DFT results

formula  symmetry  functional  calculated smallest direct gap [eV]
orthorhombic NaMgBi  #36  HSE06 hybrid DFT  0.34